Mg<sub>3</sub>Rh (Pmmn); r2SCAN; mean Bader charge (Mg): 1.45 e; mean Bader charge (Rh): -4.35 e